Simulation summary

Q: What does r²SCAN+D3(BJ) give for CO2 (space group No. 33) (remark: doubtful: it includes the strain energy of another functional's geometry)?
A: The formation energy from the elements is -0.98 eV/atom.

Task: estimate the PET-MAD-S 1.6 (machine-learned potential) result for ZrTa3Ge2 (space group I4mm).
Answer: formation energy from the elements -0.49 eV/atom

Task: estimate the DFT (LDA) result for YAuCu (space group No. 107).
Answer: formation energy from the elements -0.57 eV/atom

Q: What does DFT-r2SCAN give for Y3Tl3S3TeSe2 (space group No. 8)?
A: The formation energy from the elements is -1.62 eV/atom.

Task: estimate the DFT-HSE06 result for NiAlP (space group No. 216) (remark: doubtful: it includes the strain energy of another functional's geometry).
Answer: formation energy from the elements -0.61 eV/atom

Task: estimate the DFT-HSE06 result for Mn2AlSi (space group P4/mmm) (remark: doubtful: the cells may be in different spin or electronic states, so their differences needn't come from the stated change).
Answer: formation energy from the elements 0.36 eV/atom

Task: estimate the SCAN+rVV10 result for Zr4WCr (space group No. 123) (remark: doubtful: it includes the strain energy of another functional's geometry).
Answer: formation energy from the elements 0.16 eV/atom

Task: estimate the DFT-HSE06 result for InAl4N2Sb3 (space group No. 160).
Answer: formation energy from the elements -0.02 eV/atom

Q: What does RPA@r²SCAN give for C15 ZrCr2 (space group Fd-3m)?
A: The formation energy from the elements is -0.09 eV/atom.

Task: estimate the r²SCAN+rVV10 result for PdAgZn (space group No. 107).
Answer: formation energy from the elements -0.29 eV/atom

Q: What does DFT-r2SCAN give for Sc2Hf2O7 (space group C2/m)?
A: The formation energy from the elements is -3.67 eV/atom.

Q: What does PET-OMAD-S (machine-learned potential) give for NiAs-type ScTe (space group No. 194)?
A: The formation energy from the elements is -1.24 eV/atom.

Task: estimate the LAK result for GaAlNP (space group No. 156).
Answer: formation energy from the elements -0.53 eV/atom

Task: estimate the DFT-PBEsol result for In2SbP (space group P-4m2).
Answer: formation energy from the elements -0.09 eV/atom

Q: What does DFT-PBEsol give for Mg3HgO4 (space group Imm2)?
A: The formation energy from the elements is -2.04 eV/atom.

Q: What does DFT-r2SCAN give for YRhGe3 (space group No. 107)?
A: The formation energy from the elements is -0.66 eV/atom.